DFT results

Formula & Space group & Case & Method & Remark & Isotropic part of the ⁴⁷Ti hyperfine tensor [MHz] & Dipolar hyperfine constant T for ⁴⁷Ti (A∥ = a_iso + 2T) [MHz] \\
\hline
rutile TiO2 & No. 136 & Ag at the Ti position, charge -2, spin 1/2, about C2h symmetry, nucleus: Ti with 6 O at 1.85 to 2.00 Å, 3.58 Å from the atom with the most spin, mean of 4 alike & HSE06 & hardly checked against measurements for such a metal & 0.27 & -0.22 \\
tetragonal SrTiO3 & I4/mcm & Tc on Ti's site, charge 0, spin 3/2, about C1 symmetry, nucleus: Ti with 6 O at 1.88 to 2.05 Å, 3.9 Å from the atom with the most spin, mean of 3 alike & DD-PBE0 on HSE06 geometries & hardly checked against measurements for such a metal; some of the distortion may be the host's own & 0.90 & -0.07 \\